compound; symmetry; case; theory; remark; result
amorphous InGaZnO4; -; "Ga atom (with a share of the trapped electrons; neighbours O at 1.89, 1.89 and 2.02 Å; nearest metal Zn at 2.38 Å; 1.96 Å from the defect) at an O vacancy (charge 0; the missing O was bonded to 1 In, 1 Ga and 2 Zn; nearest metals Zn at 1.5 Å, Ga at 2.0 Å, Zn at 2.3 Å, In at 2.9 Å and Ga at 3.3 Å)"; r2SCAN ΔSCF; "not checked against measurements; a learned potential made the glass"; ΔEB(Ga 2p) with respect to the pristine-film Ga average -0.62 eV
β-Ga2O3; C2/m, #12; aluminum atom occupying a gallium lattice site, charge 0, on the Ga site with 6 O at 1.94 to 2.07 Å, atom: Ga with 6 O at 1.93 to 2.09 Å, 3.0 Å from the defect; r2SCAN ΔSCF; such values missed their lab check, which had only other elements; "Ga 2p core-level shift relative to the same site in the perfect crystal 0.03 eV; Ga 2p BE shift referenced to the mean over Ga sites in the pristine host -0.01 eV; initial-state component of the gallium 2p XPS chemical shift, referenced to the same crystallographic site in the defect-free host 0.03 eV; ΔEB(Ga 2p) due to final-state effects (vs. the same site in the pristine host) 0.00 eV"